First-principles data

tetragonal Ba2Au4Ge3Bi (P-4m2) by r²SCAN → g(E_F) 0.45 per eV per atom
rhombohedral Pt2Te3 (R-3c) by r2SCAN+rVV10 → g(E_F) 0.45 per eV per atom
Bi3SiS6 (Cmc21) by r2SCAN+rVV10 → g(E_F) 0.47 per eV per atom
Y5PdIn4 (P4/mmm) by r²SCAN → g(E_F) 0.54 per eV per atom
orthorhombic Pd3Ag2Ga (Cmmm) by r²SCAN → g(E_F) 0.26 per eV per atom
cubic NbCoRhGa (F-43m) by r²SCAN → g(E_F) 0.12 per eV per atom
orthorhombic Mg2Ag5In5 (Pmmm) by r²SCAN → g(E_F) 0.32 per eV per atom
monoclinic YZn11Ge (C2/m) by r²SCAN → g(E_F) 0.24 per eV per atom
monoclinic MnFePt3 (C2/c) by r²SCAN → g(E_F) 0.52 per eV per atom
monoclinic Sc6PSe2S3 (C2/m) by r²SCAN → g(E_F) 0.39 per eV per atom
tetragonal Pd3AgAu4 (I4/mmm) by r²SCAN → g(E_F) 0.34 per eV per atom
orthorhombic Mg14ZrCu (Amm2) by r²SCAN → g(E_F) 0.40 per eV per atom
orthorhombic Zr6Co5Ru (Cmmm) by r²SCAN → g(E_F) 0.54 per eV per atom
tetragonal YZn2Si2 (I4/mmm) by r²SCAN → g(E_F) 0.32 per eV per atom
rhombohedral Sc3TiTa3N8 (R-3m) by r²SCAN → g(E_F) 0.24 per eV per atom
tetragonal Sc4MgAg5 (P4/mmm) by r²SCAN → g(E_F) 0.65 per eV per atom
ZrNbAg2Ge4 (P4mm) by r²SCAN → g(E_F) 0.24 per eV per atom
Nb2W5 (R-3m) by r²SCAN → g(E_F) 0.41 per eV per atom
ZrNiPtIn (F-43m) by r²SCAN → g(E_F) 0.67 per eV per atom
tetragonal MnFeZnGa (I-4m2) by r²SCAN → g(E_F) 0.36 per eV per atom
Heusler Co2HfSn (Fm-3m) by r²SCAN → g(E_F) 0.18 per eV per atom
Ti2Rh6H (Fm-3m) by r²SCAN → g(E_F) 0.50 per eV per atom
orthorhombic CaPtGa3 (Cmcm) by r²SCAN → g(E_F) 0.24 per eV per atom
tetragonal Mg4PdPt15 (P4/mmm) by r²SCAN → g(E_F) 0.84 per eV per atom
tetragonal IrAgZn2 (P4/mmm) by r²SCAN → g(E_F) 0.25 per eV per atom
tetragonal Sr2Au7Ga (P-4m2) by r²SCAN → g(E_F) 0.38 per eV per atom
tetragonal Sc2TiSnC (P4/mmm) by r²SCAN → g(E_F) 0.50 per eV per atom
rhombohedral GaAl4 (R-3m) by r²SCAN → g(E_F) 0.40 per eV per atom
Hf2TiPd (P4/mmm) by r²SCAN → g(E_F) 0.74 per eV per atom
monoclinic Mg5Pd2Ga5 (C2/m) by r²SCAN → g(E_F) 0.27 per eV per atom
cubic PdAg3 (Pm-3m) by r²SCAN → g(E_F) 0.29 per eV per atom
monoclinic Zr3Pd2Ga4 (C2/m) by r²SCAN → g(E_F) 0.60 per eV per atom